Task: estimate the r²SCAN result for Ba2Au3InAl4 [P-4m2].
Answer: unscreened plasma energy of free electrons 4.26 eV, least unscreened plasma energy over polarisations 2.71 eV, lowest plasmon 11.35 eV, plasmonic quality −ε1/ε2 at 633 nm 0.43, sunlight absorbed by an opaque piece 38 % and daylight through a 10 nm film 30 %

Q: What does r²SCAN give for hexagonal ZrCu$_{2}$Zn [P6$_{3}$/mmc]?
A: The states at the Fermi level is 0.52 per eV per atom.

Task: estimate the r²SCAN shifted to the HSE06 gap result for rhombohedral Mn$_{2}$AlCr$_{3}$S$_{8}$ [R$\bar{3}$m].
Answer: refractive index at long wavelengths 2.67, electronic permittivity 7.13, refractive index at 589 nm 2.93, birefringence at long wavelengths 0.014, birefringence at 589 nm 0.009 and onset of direct absorption at 1 per μm 2.53 eV

Q: What does r²SCAN shifted to the HSE06 gap give for cubic MnV$_{4}$S$_{8}$ [F$\bar{4}$3m]?
A: The direct absorption at 589 nm is 36 per μm and the efficiency of an ideal solar cell 0.5 μm thick by direct absorption is 30.0 %.

Q: What does r²SCAN give for Ag3(PF6)Br2 [C2/m]?
A: The nearest neighbours (P–F) is 1.61 Å and the nearest neighbours (Ag–Br) is 2.58 Å.

Task: estimate the r²SCAN+U result for tetragonal lanthanum chromate(V) [I4$_{1}$/amd].
Answer: electron density of states mass 8.8 m_e, effective density of conduction states at 300 K 6.5e+20 per cm³, distance to the next conduction band of its spin 0.80 eV, hole mass 4.5 m_e, hole density of states mass 3.9 m_e and effective density of valence states at 300 K 2e+20 per cm³

Q: What does r²SCAN give for orthorhombic Y$_{6}$Pd$_{2}$Ga [Immm]?
A: The electrons per atom (filled shells, Y 4d) is 2.0, the band centre from the Fermi level (filled shells, Y 4d) is -1.57 eV, the electrons per atom (filled shells, Pd 4d) is 9.2, the band centre from the Fermi level (filled shells, Pd 4d) is -3.76 eV, the electrons per atom (filled shells, Ga 4s) is 1.3 and the band centre from the Fermi level (filled shells, Ga 4s) is -6.21 eV.

Task: estimate the r²SCAN result for rhombohedral Ca$_{2}$Mg$_{17}$ [R$\bar{3}$m].
Answer: unscreened plasma energy of free electrons 4.34 eV, least unscreened plasma energy over polarisations 4.23 eV, lowest plasmon 10.40 eV, plasmonic quality −ε1/ε2 at 633 nm 1.7, sunlight absorbed by an opaque piece 18 % and daylight through a 10 nm film 25 %

Task: estimate the r²SCAN result for tetragonal Ca$_{2}$AuIn [P4/mmm].
Answer: field gradient Vzz (Ca) -0.13 ×10²¹ V/m², field gradient's asymmetry (Ca) 0.00, quadrupole coupling size (Ca) 0.130 MHz, highest NQR line (Ca) 0.028 MHz, field gradient Vzz (In) -9.56 ×10²¹ V/m² and field gradient's asymmetry (In) 0.00

Q: What does r²SCAN give for orthorhombic Zr$_{2}$ZnP [Amm2]?
A: The wavelength (dip in reflectance) is 490 nm and the reflectance (dip in reflectance) is 40 %.

Q: What does r²SCAN give for hexagonal Zr$_{3}$C$_{2}$Sb [P6$_{3}$/mmc]?
A: The mean Bader basin volume (Zr) is 13.1 Å³, the mean Bader basin volume (C) is 15.1 Å³ and the mean Bader basin volume (Sb) is 28.5 Å³.

Task: estimate the r²SCAN result for cubic Fr$_{2}$CdFe(CN)$_{6}$ [Fm$\bar{3}$m].
Answer: mean electron mass 0.63 m_e

Task: estimate the r²SCAN+rVV10 result for monoclinic Sc$_{2}$In$_{3}$NpSe$_{6}$ [C2/m].
Answer: mean Bader charge (Sc) 1.77 e, mean Bader charge (In) 0.64 e, mean Bader charge (Np) 1.77 e and mean Bader charge (Se) -1.21 e

Q: What does r²SCAN shifted to the HSE06 gap give for Li2SrNb2O7 [I4/mmm]?
A: The refractive index at 589 nm (across c) is 2.17 and the refractive index at 589 nm (along c) is 2.18.

Task: estimate the r²SCAN result for tetragonal Ti$_{2}$Rh$_{9}$Pd [P4/mmm].
Answer: elastic constant (C11) 366 GPa, elastic constant (C12) 195 GPa, elastic constant (C13) 192 GPa, elastic constant (C33) 374 GPa, elastic constant (C44) 167 GPa and elastic constant (C66) 175 GPa

Q: What does r²SCAN give for tetragonal FeNi$_{2}$Cu [P4/mmm]?
A: The plasma frequency is 6.71 eV, the rms Fermi velocity is 5.66 ×10⁵ m/s, the resistivity times mean free path is 7.05 ×10⁻¹⁶ Ω m², the lowest plasma frequency is 6.11 eV, the highest plasma frequency is 6.99 eV and the resistivity times mean free path along best axis is 6.01 ×10⁻¹⁶ Ω m².